formula; case; method; remark; result
a Ge vacancy near the interface of pseudomorphic Si0.75Ge0.25 on Si(001); 3.4 Å into the Si0.75Ge0.25 from interface 1, at a site bonded to 2 Ge + 2 Si; HISS; "one site in one model; one charge is only metastable; includes a wider rearrangement of the stack; the same calculation in HSE06 missed its lab check"; "transition level above valence band of Si0.75Ge0.25 (+2/0) -0.05 eV; transition level above valence band of Si0.75Ge0.25 (+1/0) -0.07 eV"
Si dangling bond backed by two Si and one Ge near the interface of the HfO₂/SiO₂ stack on Si₀.₇₅Ge₀.₂₅(001) strained to Si; 0.5 Å into the Si0.75Ge0.25 from interface 1, the upper (001) face of Si0.75Ge0.25 against SiO2; TASK; "one site in one model; one charge is only metastable; the same calculation in HSE06 failed its lab check on Si and SiC"; transition level above valence band of Si0.75Ge0.25 (+1/0) -0.45 eV
interstitial H near the interface of SiO2 on Si0.75Ge0.25(001) strained to Si; 6.8 Å into the Si0.75Ge0.25 from interface 2, bonded to 1 Ge + 1 Si at charge +1, bonded to 1 Si at charge -1; r2SCAN; "one site in one model; a metastable level in HSE06; its depth differs with its charge; the same calculation in HSE06 missed its lab check"; transition level above valence band of Si0.75Ge0.25 (0/-1) 0.07 eV